Calculations on an interstitial Ti atom (Tiᵢ) in c-BP (+1 charge state with 3 unpaired e⁻) with DFT-r2SCAN yield a Ti self-force constant (same in all directions) of 29.2 eV/Å².